Calculated properties

Compound; Space group; System; Theory; Fe–O nearest-neighbour bond length for charge +4 [Å]; Fe–O nearest-neighbour bond length for charge +3 [Å]; Fe–O nearest-neighbour bond length for charge +1 [Å]
rutile GeO2; P42/mnm; interstitial Fe; HSE06; 1.75; 1.80; 1.84